Calculated properties

crystal  symmetry  theory  maximum atomic magnetic moment μ_max [μB]  magnetisation μ_0M [T]  energy advantage of parallel spin alignment over the best alternative arrangement [meV per magnetic atom]  experiment
rhombohedral Fe2NiO4  No. 160  r2SCAN+U  3.96  0.79  -131  Fe2NiO4 (inverse spinel, Fd-3m): ordered moment = 4.86 μB (for Fe, tetrahedral A site, neutron diffraction); Fe2NiO4 (spinel, Fd-3m): saturation magnetisation = 0.34 T (saturation)